At the AM05 level, Zr2TaSiC4 [P3m1] ((11-20) in-plane biaxial strain of -1.5%) shows a density of states within about 0.2 eV of the Fermi level of 0.393 states/eV per atom.

According to HSE12s, the Au-Ag-Al compound Au2AgAl [P4/mmm] has a density of states within about 0.2 eV of the Fermi level of 0.211 states/eV per atom and a mean Fermi velocity of 13.27 10⁵ m/s.

According to DFT-r2SCAN, scandium cobalt boride (ScCo3B2) [P6/mmm] has a density of states within about 0.2 eV of the Fermi level of 0.526 states/eV per atom, a Drude plasma energy (mean over directions) of 4.413 eV, a Drude plasma energy (in the basal plane) of 2.421 eV, a Drude plasma energy (along c) of 6.835 eV, a resistivity times mean free path, ρλ (mean over directions) of 10.48 10⁻¹⁶ Ω m² and a resistivity times mean free path, ρλ (in the basal plane) of 28.35 10⁻¹⁶ Ω m².

According to DFT-PBEsol, the Ni-Cu-Ga compound Ni2CuGa [P4/mmm] has a density of states within about 0.2 eV of the Fermi level of 0.319 states/eV per atom.

According to optB88-vdW, GeSi7C2 [R3m] has a density of states within about 0.2 eV of the Fermi level of 0.093 states/eV per atom.

According to DFT-r2SCAN, RbMoSeO6 [P312] (+2% strain applied along the [11-20] axis) has a density of states within about 0.2 eV of the Fermi level of 0.189 states/eV per atom, an energy relative to the unstrained cell of 1.580 meV/atom and a uniaxial stress, positive in tension of 2.168 GPa.

At the vdW-DF-cx level, the Li-Mg-La-Pd compound LiMgLaPd2 [I-4m2] (under uniaxial strain of +1.6% in the [100] direction, other dimensions fixed) shows a density of states within about 0.2 eV of the Fermi level of 0.486 states/eV per atom, an energy relative to the unstrained cell of 1.502 meV/atom and a uniaxial stress, positive in tension of 1.490 GPa.

According to OFR2, In4PSb3 [R3m] ((0001) in-plane biaxial strain of -1.5%) has a density of states within about 0.2 eV of the Fermi level of 0.043 states/eV per atom.

At the DFT-PBEsol level, WMnIrRh [I-4m2] (remark: not the ground state) shows a density of states within about 0.2 eV of the Fermi level of 0.884 states/eV per atom, a mean Fermi velocity of 3.683 10⁵ m/s, a spin polarisation near the Fermi level of 23.65 %, a shear modulus (Hill average) of 168.2 GPa, a Young's modulus (Hill average) of 420.6 GPa and an elastic constant C11 of 396.1 GPa.

At the DFT-r2SCAN level, the V-Mo compound V5Mo3 [Pmm2] shows a density of states within about 0.2 eV of the Fermi level of 1.046 states/eV per atom.

According to DFT (LDA), cobalt silicide (Co3Si) [Fm-3m] has a density of states within about 0.2 eV of the Fermi level of 1.835 states/eV per atom, a mean Fermi velocity of 1.666 10⁵ m/s, a spin polarisation near the Fermi level of -73.77 % and a largest spin moment on one atom of 1.365 μB.

At the vdW-DF3-opt2 level, the Ti-Mo compound TiMo5 [Cmmm] shows a density of states within about 0.2 eV of the Fermi level of 0.480 states/eV per atom.

At the DFT-PBEsol level, the Ta-Mo compound Ta2Mo [P-3m1] shows a density of states within about 0.2 eV of the Fermi level of 0.960 states/eV per atom, a shear modulus (Hill average) of 56.54 GPa, a Young's modulus (Hill average) of 156.8 GPa, an elastic constant C11 of 301.0 GPa, an elastic constant C12 of 186.9 GPa and an elastic constant C13 of 199.0 GPa.

At the DFT-r2SCAN level, SnCdSeTe [Pm] (lattice fixed to that of SnZnSeTe) shows a density of states within about 0.2 eV of the Fermi level of 0.059 states/eV per atom.

At the DFT-r2SCAN level, Sc3Ru3Ge2Si [P-62m] shows a density of states within about 0.2 eV of the Fermi level of 0.244 states/eV per atom.

According to DFT-r2SCAN, indium telluride (In4Te3) [R-3m] (lattice fixed to that of Bi4Te3) has a density of states within about 0.2 eV of the Fermi level of 0.392 states/eV per atom.

According to PBEsol+SOC, inverse Heusler Fe2CoSi [F-43m] ((001) in-plane biaxial strain of +1.5%) has a density of states within about 0.2 eV of the Fermi level of 0.435 states/eV per atom, a largest spin moment on one atom of 2.613 μB and a largest orbital moment on one atom, in size of 0.049 μB.

According to DFT (LDA), Hf3SiC [Pm-3m] has a density of states within about 0.2 eV of the Fermi level of 0.689 states/eV per atom.

At the DFT-PBEsol level, the Zn-Ga-Al compound Zn4GaAl [Pmmm] shows a density of states within about 0.2 eV of the Fermi level of 0.280 states/eV per atom, a Drude plasma energy (mean over directions) of 10.33 eV and a resistivity times mean free path, ρλ (mean over directions) of 7.064 10⁻¹⁶ Ω m².

According to DFT-r2SCAN, strontium nickel arsenide (SrNi2As2) [I4/mmm] ((100) in-plane biaxial strain of +3%) has a density of states within about 0.2 eV of the Fermi level of 0.627 states/eV per atom, an energy relative to the unstrained cell of 13.62 meV/atom and a mean in-plane stress, positive in tension of 3.909 GPa.

According to MS1, the La-Pd-Cu-Zn compound LaPdCuZn [R3m] has a density of states within about 0.2 eV of the Fermi level of 0.590 states/eV per atom and a mean Fermi velocity of 5.140 10⁵ m/s.

According to DFT-PBEsol, Fe3PtB2 [Fmm2] has a density of states within about 0.2 eV of the Fermi level of 0.599 states/eV per atom, a spin polarisation near the Fermi level of -18.84 %, a shear modulus (Hill average) of 89.82 GPa, a Young's modulus (Hill average) of 241.9 GPa, a largest spin moment on one atom of 2.112 μB and a Poisson's ratio (Hill average) of 0.346.

At the DFT (LDA) level, the Ru-Ir compound RuIr5 [Cmmm] (+3% biaxial strain parallel to (001), zero out-of-plane strain) shows a density of states within about 0.2 eV of the Fermi level of 0.975 states/eV per atom.

At the AM05 level, Co2PdPt5 [I4/mmm] (-1.2% uniaxial strain along [001]) shows a density of states within about 0.2 eV of the Fermi level of 1.455 states/eV per atom, a spin polarisation near the Fermi level of -48.33 % and a largest spin moment on one atom of 1.948 μB.

At the DFT-HSE06 level, the Mg-Ti-Ir-Zn compound MgTiIrZn [F-43m] shows a density of states within about 0.2 eV of the Fermi level of 0.578 states/eV per atom, a mean Fermi velocity of 4.275 10⁵ m/s, a shear modulus (Hill average) of 51.58 GPa, a Young's modulus (Hill average) of 138.6 GPa, an elastic constant C11 of 185.1 GPa and an elastic constant C12 of 129.3 GPa.

At the r²SCAN+rVV10 level, the Co-V compound CoV [Pm-3m] shows a density of states within about 0.2 eV of the Fermi level of 0.507 states/eV per atom, a mean Fermi velocity of 3.139 10⁵ m/s, a spin polarisation near the Fermi level of 68.08 % and a largest spin moment on one atom of 1.538 μB.

According to DFT (LDA), the La-Ag-Al compound LaAg2Al2 [I4/mmm] ((110) in-plane biaxial strain of -1.5%) has a density of states within about 0.2 eV of the Fermi level of 0.599 states/eV per atom, an energy relative to the unstrained cell of 3.351 meV/atom and a mean in-plane stress, positive in tension of -1.779 GPa.

At the vdW-DF3-opt1 level, the La-Sc-Ga compound LaScGa2 [Fm-3m] shows a density of states within about 0.2 eV of the Fermi level of 0.529 states/eV per atom and a mean Fermi velocity of 4.310 10⁵ m/s.

At the DFT-PBEsol level, Ca3AuN [Pm-3m] (-1.2% uniaxial strain along [001]) shows a density of states within about 0.2 eV of the Fermi level of 0.502 states/eV per atom, an energy relative to the unstrained cell of 1.105 meV/atom and a uniaxial stress, positive in tension of -1.377 GPa.

At the rev-vdW-DF2 level, Mg2Lu2Zr [I4/mmm] shows a density of states within about 0.2 eV of the Fermi level of 0.818 states/eV per atom.

At the DFT-HSE06 level, the V-W-Mo compound VW2Mo5 [I4/mmm] shows a density of states within about 0.2 eV of the Fermi level of 0.433 states/eV per atom, a shear modulus (Hill average) of 130.7 GPa, a Young's modulus (Hill average) of 340.5 GPa, an elastic constant C11 of 457.2 GPa, an elastic constant C12 of 232.9 GPa and an elastic constant C13 of 172.2 GPa.

According to r²SCAN+D3(BJ)-ATM, Lu2SiSe [R-3m] has a density of states within about 0.2 eV of the Fermi level of 0.167 states/eV per atom and a mean Fermi velocity of 5.749 10⁵ m/s.